Calculated properties

According to HSE06 (relaxed in HSE06), a substitutional chlorine impurity (Cl_O) in amorphous InGaZnO4 (parent site O, CN = 3: Ga (1.82 Å), In (2.10 Å), In (2.11 Å)) (remark: a learned potential made the glass; not checked against measurements; one site in one model) has a (+/-) transition level below the conduction band of -0.71 eV.